Computed values

Nb₄O₅ in P4₂/nmc, Ru atom occupying a Nb lattice site, 1 in 16 by PET-OMat-S (machine-learned potential) → ΔE_sub 3.18 eV
Ga₇P₄As₃ in Imm2, Al atom occupying a Ga lattice site (next to 3 As and 1 P), 1 in 14 by WC (remark: doubtful: it includes the strain energy of another functional's geometry) → ΔE_sub -0.31 eV
Sn4Ge4SSe7 in Pm, Te substituting for Se (site 5 of 5), 1 in 14 by r²SCAN+rVV10 → ΔE_sub 0.44 eV
Sr2Ca3LaTe6 in C2/m, K substituting for Sr, 1 in 6 by vdW-DF2 (remark: doubtful: it includes the strain energy of another functional's geometry) → ΔE_sub 0.21 eV
TaCrGa in C2/m, Mn atom occupying a Cr lattice site, 1 in 12 by r²SCAN+rVV10 → ΔE_sub -0.07 eV
Fe₅Pt₃ in Cmmm, Ga atom occupying a Pt lattice site (next to 8 Fe and 4 Pt), 1 in 12 by GGA-PBEsol → ΔE_sub -0.44 eV
SnGeTe2 in Pm, Al substituting for Ge (site 2 of 2), 1 in 8 by r2SCAN meta-GGA → ΔE_sub -0.18 eV
La₃InO₆ in Cmc2₁, S atom occupying an O lattice site (site 4 of 4), 1 in 24 by SevenNet-0 (machine-learned potential) → ΔE_sub 2.51 eV
ScNi₆Ge₄ in P6̄m2, Si atom occupying a Ge lattice site (9-fold site), 1 in 12 by r2SCAN meta-GGA → ΔE_sub -0.86 eV
Pt₂Si in I4/mmm, Re atom occupying a Si lattice site, 1 in 8 by r2SCAN meta-GGA → ΔE_sub 4.36 eV
Y₂PdGa in Fm3̄m, La atom occupying an Y lattice site, 1 in 16 by MACE-MPA-0 (machine-learned potential) → ΔE_sub 0.28 eV
Ca₂RuZn₃ in R3̄m, Eu atom occupying a Ca lattice site, 1 in 8 by r2SCAN meta-GGA → ΔE_sub 0.05 eV
Mg₂AgAlTe₄ in I4̄2m, Zn atom occupying an Al lattice site, 1 in 5 by r²SCAN+rVV10 → ΔE_sub 1.27 eV
YScAl₂N₄ in R3m, Zr atom occupying an Y lattice site, 1 in 4 by r2SCAN meta-GGA → ΔE_sub -0.62 eV
Cu₃In in C2/m, Ga atom occupying an In lattice site, 1 in 8 by HSE06 hybrid DFT → ΔE_sub -0.26 eV
SrIn₆Ga₂ in P4/mmm, Tl atom occupying a Ga lattice site, 1 in 8 by HSE06 hybrid DFT → ΔE_sub 0.40 eV
RhTeBr, S atom occupying a Br lattice site in a sheet, 1 in 12 by MACE-MPA-0 (machine-learned potential) → ΔE_sub 0.66 eV
1T-HfS2 in P-3m1, Er substituting for Hf, 1 in 9 by rVV10 → ΔE_sub 0.34 eV
CoAuIn₃ in P3m1, Sn atom occupying an In lattice site (9-fold site), 1 in 18 by HSE06 hybrid DFT → ΔE_sub 0.10 eV
YAgSSe in P21, Cl substituting for Se, 1 in 8 by GGA-PBEsol → ΔE_sub 0.36 eV
Ge₇C in Pmm2, Al atom occupying a Ge lattice site (site 1 of 5), 1 in 56 by BEEF-vdW (remark: doubtful: it includes the strain energy of another functional's geometry) → ΔE_sub 0.15 eV
Ga2AlB2P5 in Cm, Sn substituting for Ga (site 2 of 2), 1 in 10 by PET-OMat-S (machine-learned potential) → ΔE_sub 1.34 eV
Hf₂TaSnS₈ in P3m1, La atom occupying a Hf lattice site (site 2 of 2), 1 in 8 by rVV10 → ΔE_sub 1.42 eV
Hf₂Si in I4/mcm, Ga atom occupying a Hf lattice site, 1 in 16 by OFR2 (remark: doubtful: it includes the strain energy of another functional's geometry) → ΔE_sub 1.79 eV
WCrFe in Imma, Nb atom occupying a W lattice site, 1 in 12 by GGA-PBEsol → ΔE_sub -0.16 eV
Y4InSnC2 in P-6m2, Ge substituting for In, 1 in 4 by vdW-DF2 (remark: doubtful: it includes the strain energy of another functional's geometry) → ΔE_sub -0.30 eV
AgIn₃P₂Te₂ in P4̄m2, Si atom occupying a P lattice site, 1 in 8 by SevenNet-0+D3(BJ) (machine-learned potential) → ΔE_sub 0.93 eV
ScPtPdNi in Pmmm, Fe substituting for Pd, 1 in 8 by SevenNet-0 (machine-learned potential) → ΔE_sub 0.85 eV
Ta₃Ti₂VC₆ in P1̄, W atom occupying a Ta lattice site (site 2 of 2), 1 in 6 by r2SCAN meta-GGA → ΔE_sub 1.58 eV
Y₂ZrInC in P4/mmm, Cd atom occupying an In lattice site, 1 in 6 by DFT-LDA (remark: doubtful: it includes the strain energy of another functional's geometry) → ΔE_sub 0.92 eV
Ca₄AuBi₃ in P4/mmm, Hg atom occupying an Au lattice site, 1 in 4 by PET-OMat-S (machine-learned potential) → ΔE_sub 0.42 eV
Nb4AlC2P in P-6m2, Si substituting for Al, 1 in 4 by DFT-LDA (remark: doubtful: it includes the strain energy of another functional's geometry) → ΔE_sub -0.09 eV